Computed values

## TiAl3 (space group I4/mmm), interstitial C, under 1 bar each of CH4 and H2, if no compound forms
PBEsol on rescaled r2SCAN geometries results
remark: not checked against measurements
log10 of the solubility in C atoms per host atom (100 °C): -13.0
log10 of the solubility in C atoms per host atom (400 °C): -5.0

## one Ge atom replacing one Al atom 2.3 Å under the Al-terminated (001) face of theta-phase CuAl$_2$
r2SCAN+rVV10 on rescaled rev-vdW-DF2 geometries results
remark: the same calculation in rev-vdW-DF2 missed its lab check on pure metals; reference state: not fully relaxed; reference state: run without spin, though it may be magnetic
segregation energy (from the like site 4.7 Å deep, negative if this site is favored): 0.06 eV

## free-standing h-BN monolayer with one NH$_3$ molecule on it and a four-atom pore (one N and its three neighbours removed) whose 6 edge atoms are replaced by O
RPBE-D3(0) on r2SCAN+rVV10 geometries results
remark: r2SCAN+rVV10 missed its lab check on the few such cases measured; partly strain, at r2SCAN+rVV10's lattice constant
energy relative to the free gas (at the transition state for passing through): 1.17 eV
barrier to pass through the sheet from its physisorption well: 1.45 eV

## ZrNiGa (space group P-62m)
r2SCAN results
remark: not checked against measurements; the lattice has imaginary phonons at 295 K in one or more functionals
share of the Fermi surface area (open sheets): 100 %

## gaseous Mg(OH)(OEt), name: ethoxo(hydroxo)magnesium
ωB97X-D3(BJ) results
zero-point energy: 2.243 eV

## interstitial F in a stack of monoclinic HfO$_2$(010) between TiN(001) electrodes with 7.5 extra O per nm², N = 9.4×10¹³ cm⁻², 0.6 Å from the electrode's outermost plane at interface 1
HSE06 results
remark: one site in one model
number of Bader electrons that the electrode gains from the defect: -0.91
Bader charge of the F atom: -0.81 e

## amorphous Al2O3 with 7.2 OH per nm², reaction MoCp2H2 → MoH(C5H5)2* + H* (MoCp2H2 = bis(cyclopentadienyl)dihydridomolybdenum), 1.11 nm² cell, gas at 10 Pa
transition-state theory on rev-vdW-DF2//r2SCAN+rVV10 results
remark: this method missed its lab check on sticking probabilities; one patch of a glass that a learned potential made; the product can fall back, so it assumes a further step that takes 1 s; the slab has a lower form; with estimated vibrations
log10 of the net rate per site in s⁻¹, ignoring competing reactions (150 °C): -23.5
log10 of the net rate per site in s⁻¹, ignoring competing reactions (250 °C): -21.7
log10 of the net rate per site in s⁻¹, ignoring competing reactions (350 °C): -20.4
log10 of the net rate per site in s⁻¹, ignoring competing reactions (450 °C): -19.5

## underdense amorphous InGaZnO$_4$ of density 5.24 g/cm³, H atom (neighbours Ga at 1.62 Å (which has 3 O), Zn at 1.77 Å (4 O); nearest O at 2.50 and 2.60 Å) at interstitial H (charge -1; as H on metal; nearest metals Ga at 1.6 Å, Zn at 1.8 Å, Ga at 3.0 Å, Zn at 3.2 Å and Ga at 3.3 Å)
LAK on r2SCAN geometries results
remark: such values missed their lab check, which had only other elements; a learned potential made the glass; usually not the lowest form at this charge
quadrupole coupling C_Q of ²H: 0.071 MHz
field-gradient asymmetry η: 0.39